Simulation summary

| compound | space group | case | method | Seebeck coefficient at 900 K and a carrier concentration of 1e+18 cm⁻³ [μV K⁻¹] | Seebeck coefficient at 900 K and a carrier concentration of 1e+19 cm⁻³ [μV K⁻¹] | Seebeck coefficient at 900 K and a carrier concentration of 1e+20 cm⁻³ [μV K⁻¹] | Seebeck coefficient at 900 K and a carrier concentration of 1e+21 cm⁻³ [μV K⁻¹] |
|---|---|---|---|---|---|---|---|
| BiCaO3 | P21/c | mobile electrons | HSE06+SOC | -630 | -434 | -252 | -116 |